Computed values

Task: estimate the PBEsol ΔSCF on r2SCAN+rVV10 geometries result for a C atom (in C13H17O4Zr; bonded to 3 C and Zr) of the adsorbed product of the step O-Zr(MeCp)2(OMe)* + O3 → O-Zr(MeCp)(OMe)(MeCpO3)* (earlier: Zr(MeCp)2Me(OMe) binds at O-H and loses Me as CH4) on SiO₂(101) (α-cristobalite, single SiOH: 4.9 nm⁻²) (adsorbed at a surface density of 0.61 × 10¹⁴ per cm²) (remark: its lab check passed, but had no case like this; the product may have lower forms).
Answer: binding energy Eb of the carbon 1s level with respect to the vacuum level of the surface without adsorbates (calibrated to one measured line) 290.94 eV